Within DFT (r2SCAN), a (210)-oriented surface of Fe3Co in P4/mmm is found to have a surface formation energy of 2.77 J/m2. Within DFT (r2SCAN), a (010)-oriented surface of Hf2Zn3 in Cmcm is found to have a surface formation energy of 1.79 J/m2.